Calculations on MnCu8(301) [I4/mmm, No. 139] with DFT-r2SCAN yield a r²SCAN adsorption energy of H of -0.42 eV, a r²SCAN adsorption energy of N of 0.45 eV and a r2SCAN adsorption energy of H relative to that of N of -0.871 eV. Calculations on Ag2Te2Se [R-3m, No. 166] with DFT-r2SCAN yield a r²SCAN adsorption energy of H of -0.28 eV, an OOH adsorption energy (r2SCAN) of 4.167 eV and a ΔE(H*) − ΔE(OOH*) computed with r2SCAN of -4.44 eV. With DFT-r2SCAN, we obtain for Fe5AlSi4 [P4/mmm] a r²SCAN adsorption energy of H of -0.73 eV, a r²SCAN adsorption energy of S of -2.23 eV and a r2SCAN adsorption energy of H relative to that of S of 1.50 eV. Calculations on Y2MnSi2(20-1) [C2/m, No. 12] with DFT-r2SCAN yield a r²SCAN adsorption energy of H of -0.49 eV, a r²SCAN adsorption energy of N of -1.47 eV and a r2SCAN adsorption energy of H relative to that of N of 0.98 eV. Calculations on Mn5Ga3(221) [Cmmm, No. 65] with DFT-r2SCAN yield a r²SCAN adsorption energy of H of -0.81 eV, a r²SCAN adsorption energy of N of -1.03 eV and a r2SCAN adsorption energy of H relative to that of N of 0.22 eV. With DFT-r2SCAN, we obtain for Chevrel-phase Mo3Se4(10-11) (slab: large) a r²SCAN adsorption energy of H of 0.10 eV, a r²SCAN adsorption energy of S of 0.02 eV and a r2SCAN adsorption energy of H relative to that of S of 0.08 eV. Calculations on Cu4Te5Se(100) [Pmmn, No. 59] with DFT-r2SCAN yield a r²SCAN adsorption energy of H of 0.25 eV, a r²SCAN adsorption energy of S of 0.19 eV and a r2SCAN adsorption energy of H relative to that of S of 0.06 eV. Calculations on the (101) surface of Ir3Ge [I4/mcm] with DFT-r2SCAN yield a r²SCAN adsorption energy of H of -0.615 eV. With DFT-r2SCAN, we obtain for Cu4AuZn(010) [P2_1/m, No. 11] a r²SCAN adsorption energy of H of -0.19 eV, a r²SCAN adsorption energy of S of -1.30 eV and a r2SCAN adsorption energy of H relative to that of S of 1.12 eV. With DFT-r2SCAN, we obtain for V2Mn3Ga(11-20) [P-3m1, No. 164] (slab: large) a r²SCAN adsorption energy of H of -0.914 eV, a CO adsorption energy (r2SCAN) of -1.95 eV and a ΔE(H*) − ΔE(CO*) computed with r2SCAN of 1.03 eV. Calculations on the (103) surface of MgTa2N3 [Immm] with DFT-r2SCAN yield a r²SCAN adsorption energy of H of -0.67 eV. With DFT-r2SCAN, we obtain for Ti3Bi(010) [Cmcm, No. 63] a r²SCAN adsorption energy of H of -1.18 eV, a r²SCAN adsorption energy of N of -3.66 eV and a r2SCAN adsorption energy of H relative to that of N of 2.48 eV. With DFT-r2SCAN, we obtain for CuNi9O10(120) [P-1, No. 2] a r²SCAN adsorption energy of H of 0.01 eV. Calculations on PdAs2O6(10-12) [P-31m, No. 162] with DFT-r2SCAN yield a r²SCAN adsorption energy of H of -0.514 eV. With DFT-r2SCAN, we obtain for Cs2Pd2Hg(0001) [R-3m, No. 166] a r²SCAN adsorption energy of H of 0.10 eV, a r²SCAN adsorption energy of O of 0.67 eV and a r2SCAN adsorption energy of H relative to that of O of -0.57 eV. With DFT-r2SCAN, we obtain for PrCo2As2(001) [I4/mmm, No. 139] (slab: large) a r²SCAN adsorption energy of H of -0.47 eV.